r2SCAN+rVV10 run on hydroxylated α-cristobalite SiO₂(101) (single silanols, 4.9 OH/nm²), band of the O-H stretch of OH bonded to Si (one mode per cell) at the reacting site after the step O-H* + SiMe3(OEt) → O-SiMe2(OEt)* + CH4, 1.6 nm² cell (remark: not checked against measurements; the product may have lower forms) finished: infrared intensity (per cell, field normal to the surface) = 2.6 km/mol